Simulation summary

PET-OMat-S (machine-learned potential) run on MnCd2S3 (P6_3mc, hexagonal) (remark: not the ground state) finished: mean atomic volume = 24.8 Å³ per atom